Computed values

With r2SCAN, we obtain for Sn2Ge2Si3 (Cm) an a-axis lattice constant of 7.145 Å, a b-axis lattice constant of 4.125 Å and a unit-cell parameter c of 23.73 Å.
With HSE06, we obtain for a (001) film of Mo2 Ta5 (thickness ≈ 14 Å, indexed as {310} in the underlying cubic cell, Hf substituted for the outermost Ta) a calculated electronic band gap of 0.00 eV.
Calculations on a neutral Pd vacancy (8-fold site) in Pd7SnSb2 (I4/mmm) (30-atom cell, from the pure elements) with r2SCAN yield an E_f of 0.94 eV.
With r2SCAN, we obtain for cubic Ni1 Ru1 Sc2 (110) (No. 225) (thickness t = 8.9 Å) a work function Φ of 3.96 eV.